CeHf3O8 (space group P1)
functional: r²SCAN
κL along a at 300 K (BTE, r2SCAN): 5.00 W/m-K
κph(300 K) parallel to b from the Peierls–Boltzmann equation at the r²SCAN level: 5.28 W/m-K
κL along c at 300 K (r2SCAN-BTE): 4.85 W/m-K
MFP below which phonons contribute 50% of κ_lat at 300 K (r²SCAN, BTE): 27.3 nm
lattice contribution to the thermal conductivity at 300 K (directional average, single isotope per element, r2SCAN + BTE): 5.06 W/m-K
four-phonon contribution to the total scattering rate of heat-carrying phonons at 300 K (BTE, r2SCAN): 5.4 %

tetragonal ZrO2
functional: r²SCAN
κL along a at 300 K (BTE, r2SCAN): 6.02 W/m-K
κph(300 K) parallel to b from the Peierls–Boltzmann equation at the r²SCAN level: 6.02 W/m-K
κL along c at 300 K (r2SCAN-BTE): 4.38 W/m-K
MFP below which phonons contribute 50% of κ_lat at 300 K (r²SCAN, BTE): 3.0 nm
lattice contribution to the thermal conductivity at 300 K (directional average, single isotope per element, r2SCAN + BTE): 5.50 W/m-K
four-phonon contribution to the total scattering rate of heat-carrying phonons at 300 K (BTE, r2SCAN): 13.0 %
lab value: thermal conductivity = 2.3 W/(m K) (TZP ceramic), thermal conductivity = 2.5 W/(m K) (tetragonal, ceramic, 293 K, Y2O3-stabilised (Y-TZP))

RuMo2Se4 (space group P-1)
functional: r2SCAN+rVV10
κL along a at 300 K (BTE, r2SCAN): 10.75 W/m-K
κph(300 K) parallel to b from the Peierls–Boltzmann equation at the r²SCAN level: 10.60 W/m-K
κL along c at 300 K (r2SCAN-BTE): 9.20 W/m-K
MFP below which phonons contribute 50% of κ_lat at 300 K (r²SCAN, BTE): 156.3 nm
lattice contribution to the thermal conductivity at 300 K (directional average, single isotope per element, r2SCAN + BTE): 10.40 W/m-K
four-phonon contribution to the total scattering rate of heat-carrying phonons at 300 K (BTE, r2SCAN): 1.7 %

Ga4GeSb2Te (space group I-42m)
functional: r2SCAN+rVV10
κL along a at 300 K (BTE, r2SCAN): 14.02 W/m-K
κph(300 K) parallel to b from the Peierls–Boltzmann equation at the r²SCAN level: 14.02 W/m-K
κL along c at 300 K (r2SCAN-BTE): 12.33 W/m-K
MFP below which phonons contribute 50% of κ_lat at 300 K (r²SCAN, BTE): 125.4 nm
lattice contribution to the thermal conductivity at 300 K (directional average, single isotope per element, r2SCAN + BTE): 13.75 W/m-K
four-phonon contribution to the total scattering rate of heat-carrying phonons at 300 K (BTE, r2SCAN): 11.4 %